First-principles data

r2SCAN + SOC run on Ra(OH)2·H2O (space group P2_1/m) finished: spin splitting ΔEVB = 0.00 meV, spin-splitting parameter α of the valence band = 0.00 eV Å, conduction-electron spin splitting = 0.00 meV, conduction-band spin-splitting coefficient α = 0.00 eV Å
r2SCAN + SOC run on CsOH (space group P2_1/m) finished: spin splitting ΔEVB = 0.00 meV, spin-splitting parameter α of the valence band = 0.00 eV Å, conduction-electron spin splitting = 0.00 meV, conduction-band spin-splitting coefficient α = 0.00 eV Å
r2SCAN + SOC run on Sr2(SeO4)F2 (space group C2/c) finished: spin splitting ΔEVB = 0.00 meV, spin-splitting parameter α of the valence band = 0.00 eV Å, conduction-electron spin splitting = 0.00 meV, conduction-band spin-splitting coefficient α = 0.00 eV Å
r2SCAN + SOC run on PtIr2(NH3)10Cl10 (space group C2/m) finished: spin splitting ΔEVB = 0.00 meV, spin-splitting parameter α of the valence band = 0.00 eV Å, conduction-electron spin splitting = 0.00 meV, conduction-band spin-splitting coefficient α = 0.00 eV Å
r2SCAN + SOC run on BaV2SiO8 (space group C2/m) finished: spin splitting ΔEVB = 0.00 meV, spin-splitting parameter α of the valence band = 0.00 eV Å, conduction-electron spin splitting = 0.00 meV, conduction-band spin-splitting coefficient α = 0.00 eV Å
r2SCAN + SOC run on CH6ClNO (space group Pbcm) finished: spin splitting ΔEVB = 0.00 meV, spin-splitting parameter α of the valence band = 0.00 eV Å, conduction-electron spin splitting = 0.00 meV, conduction-band spin-splitting coefficient α = 0.00 eV Å
r2SCAN + SOC run on CsRbSn2Sb2 (space group P3m1) finished: spin splitting ΔEVB = 130 meV, conduction-electron spin splitting = 33 meV, conduction-band spin-splitting coefficient α = 1.0 eV Å
r2SCAN + SOC run on ordered Ba1.5Sr0.5Si (space group Pmc2_1) finished: spin splitting ΔEVB = 0.00 meV, conduction-electron spin splitting = 0.00 meV
r2SCAN + SOC run on RbAgH2Br4 (space group I222) finished: spin splitting ΔEVB = 29 meV, spin-splitting parameter α of the valence band = 0.24 eV Å, conduction-electron spin splitting = 0.00 meV
r2SCAN + SOC run on C4H10N8NiS2 (space group C2/c) finished: spin splitting ΔEVB = 0.00 meV, spin-splitting parameter α of the valence band = 0.00 eV Å, conduction-electron spin splitting = 0.00 meV, conduction-band spin-splitting coefficient α = 0.00 eV Å
r2SCAN + SOC run on ScGaI4 (space group C2/m) finished: spin splitting ΔEVB = 0.00 meV, spin-splitting parameter α of the valence band = 0.00 eV Å, conduction-electron spin splitting = 0.00 meV, conduction-band spin-splitting coefficient α = 0.00 eV Å
r2SCAN + SOC run on Li7PaSe6 (space group R3) finished: spin splitting ΔEVB = 7 meV, conduction-electron spin splitting = 6 meV
r2SCAN + SOC run on MgB12 (space group Fm-3m) finished: spin splitting ΔEVB = 0.00 meV, spin-splitting parameter α of the valence band = 0.00 eV Å, conduction-electron spin splitting = 0.00 meV, conduction-band spin-splitting coefficient α = 0.00 eV Å
r2SCAN + SOC run on C7H5N3S2 (space group P2_1/c) finished: spin splitting ΔEVB = 0.00 meV, spin-splitting parameter α of the valence band = 0.00 eV Å, conduction-electron spin splitting = 0.00 meV, conduction-band spin-splitting coefficient α = 0.00 eV Å
r2SCAN + SOC run on CsHgAsSe3 (space group P2_1/c) finished: spin splitting ΔEVB = 0.00 meV, spin-splitting parameter α of the valence band = 0.00 eV Å, conduction-electron spin splitting = 0.00 meV, conduction-band spin-splitting coefficient α = 0.00 eV Å
r2SCAN + SOC run on CaYAgTeSe2 (space group Cmcm) finished: spin splitting ΔEVB = 0.00 meV, spin-splitting parameter α of the valence band = 0.00 eV Å, conduction-electron spin splitting = 0.00 meV, conduction-band spin-splitting coefficient α = 0.00 eV Å